Calculated properties

With PBEsol, we obtain for monoclinic Co-Pd-Ni compound Co10Pd5Ni in Pm, No. 6 (-1% uniaxial deformation along [001]) a d_max from Pd to its first coordination shell of 2.725 Å and a strain averaged over the two transverse directions of 0.288 %.

Calculations on PtPd2NiSi4 in Pm (at 4.5 GPa) with PBEsol yield a d_max from Pd to its first coordination shell of 2.820 Å and a dilatation ΔV/V of -2.347 %.